Computed values

Mn₂BiSbSe₄I₂ (Cm, #8)
functional: LDA
formation energy: -0.43 eV/atom

NaCl-type strontium monosulfide, (0 0 1) facet, 9.0 Å slab
functional: r²SCAN
ionisation energy: 4.71 eV

CaAgZn (C2/m, #12)
functional: PBEsol
average DOS within approximately ±0.2 eV of the Fermi level: 0.556 states/eV per atom

Zr₂CN (R-3m, #166)
functional: PBE
average DOS within approximately ±0.4 eV of the Fermi level: 0.248 states/eV per atom

MnFe₂Pd₄Ni₅ (Pmm2, #25), Co atom occupying a Ni lattice site (next to 4 Fe, 4 Ni and 4 Pd), 10% Co-doped
functional: PBEsol
a-axis lattice constant: 3.627 Å
unit-cell parameter b: 3.660 Å
unit-cell parameter c: 11.09 Å
average bond length at the dopant site (12 nearest neighbors): 2.559 Å
per-atom volume change ΔV/V0: -0.079 %

KTiSe₂ (R3m, #160), (11-20) facet, 5.6 Å slab
functional: PBE
workfunction: 3.20 eV

InAu2Bi (P-6m2), (11-20) surface, 6.6 Å film
functional: PBEsol
mean NN distance: 2.794 Å
vertical distance between the film's topmost and bottommost nuclei: 4.735 Å
shortest nearest-neighbor distance: 2.720 Å

GaAlN2 (P3m1), (11-20) surface, 4.7 Å film
functional: PBEsol
surface energy σ: 2.21 J/m2

FeSb₂ (iron diantimonide) (Pnnm, #58), (0 0 1) facet, 6.2 Å slab
functional: PBE
remark: doubtful: it includes the strain energy of another functional's geometry
surface energy σ: 1.28 J/m2

Sn₂SSe (R-3m, #166), (11-20) facet, 8.3 Å slab
functional: PET-OMAD-S (machine-learned potential)
surface energy σ: 0.27 J/m2

Si₇C (P-43m, #215), N atom occupying a Si lattice site (next to 1 C), on 1 of 28 sublattice sites
functional: GFN1-xTB (tight binding)
average DOS within approximately ±0.4 eV of the Fermi level: 0.218 states/eV per atom

2H-WS2 (P63/mmc), sheet, 2 layers
functional: LDA
calculated Eg^dir: 1.827 eV
experiment: bulk WS2 (P63/mmc): smallest direct gap 2.0 eV (300 K, A exciton transition energy, exciton binding not added)

HfZrSnS₆, free-standing 2D crystal
functional: PET-MAD-S 1.6+D3(BJ) (machine-learned potential)
remark: doubtful: the cell and its end members may not have kept one structure
alloy formation energy referenced to the corresponding Hf₂ZrS₆ and ZrSn₂S₆ sheets: 14.33 meV atom⁻¹

Li4AgCuSb2 (R3m)
functional: SevenNet-l3i5 (machine-learned potential)
min. optical phonon freq. at Γ (imag. as negative): 40.96 cm^-1

HfTi2N3 (I4/mmm), (110) surface, 4.3 Å film
functional: r²SCAN
remark: doubtful: it includes the strain energy of another functional's geometry
surface energy σ: 1.54 J/m2

GaAl₂As₂P (P3m1, #156), (11-20) facet, 7.9 Å slab
functional: r²SCAN
surface energy σ: 0.84 J/m2

Hf₅AlN₈ (I-4m2, #119), dopants far apart
functional: r²SCAN
remark: doubtful
total spin magnetic moment of the cell: 1.975 μB

HfMo₂Si₆ (C222, #21), (0 0 1) facet, 19.5 Å slab
functional: rev-vdW-DF2
average DOS within approximately ±0.2 eV of the Fermi level: 0.369 states/eV per atom

marcasite-type FeP2 (Pnnm), (010) surface, 11.2 Å film
functional: PBEsol
remark: doubtful
electron affinity χ: 5.18 eV

W2B (I4/mcm), neutral N interstitial, 24-atom cell
functional: PBEsol
largest displacement of a host atom: 0.298 Å

Zn3InGaO6 (R3m), F substituting for O (site 5 of 6), 5.56% F
functional: PBEsol
a-axis lattice constant: 3.315 Å
unit-cell parameter c: 41.42 Å
average bond length at the dopant site (4 nearest neighbors): 2.294 Å
per-atom volume change ΔV/V0: 1.791 %

Ru (elemental ruthenium), (0001) facet, 10.6 Å slab
functional: PBE
remark: doubtful: it includes the strain energy of another functional's geometry
surface energy σ: 2.63 J/m2

In₂GaAlSb₄ (Cm, #8), (0 1 0) facet, 9.1 Å slab
functional: PW91
remark: doubtful: it includes the strain energy of another functional's geometry
surface energy σ: 0.43 J/m2

NiCuAl (Cm, #8), (0 1 0) facet, 4.1 Å slab
functional: r²SCAN
average DOS within approximately ±0.2 eV of the Fermi level: 0.780 states/eV per atom